First-principles data

When CoNi3Si8 (No. 65) (+1.5% biaxial strain in the (010) plane) is calculated with DFT (PBEsol), the density of states within about 0.4 eV of the Fermi level is 0.210 states/eV per atom, the energy relative to the unstrained cell is 3.450 meV/atom and the mean in-plane stress, positive in tension is 2.807 GPa.